Calculated properties

HfS2 (P-3m1) with 5.56% of the S sites occupied by Br (1.7×10²¹ cm⁻³), bulk, supercell model with neutral dopants, fixed undoped r2SCAN+rVV10 lattice, Wyckoff site symmetry 3m / r2SCAN+rVV10 (remark: not checked against measurements) / mean NN distance dNN of Br 2.790 angstrom / Br off-centering distance 0.18 angstrom / avg. NN bond length of the replaced host atom (undoped) 2.539 angstrom